amorphous SiO2 with a surface OH density of 4.1 nm⁻², band of the Si-C stretch of C bonded to two C and Si (mixed with the C-C stretch of CH bonded to two C; bend of CH bonded to two C; one mode per cell) at the reacting site after the step O-H* + SiPh(OMe)3 → O-SiPh(OMe)2* + MeOH, 1.5 nm² cell by GGA-PBEsol (remark: one small patch, and a learned potential made the glass; the product may have lower forms) → avg. bond length (stretching bonds) 1.837 Å